Q: What does DFT (PBEsol) give for a Mg3Ir2RhGa3(10-10) slab (P-62m) (12.6 Å thin film)?
A: The work function is 4.28 eV.

Q: What does DFT (r2SCAN) give for the (100) surface of Ag5Al3 (C2/m) (4.6 Å film)?
A: The work function is 4.21 eV.

Q: What does hybrid DFT (HSE06) give for a BaAgF6(010) slab (C2/m) (7.7 Å thin film) (remark: doubtful)?
A: The work function is 8.43 eV.

Q: What does DFT (r2SCAN) give for a Hf2Nb2CN2(010) slab (Imm2) (6.7 Å thin film)?
A: The work function is 3.04 eV.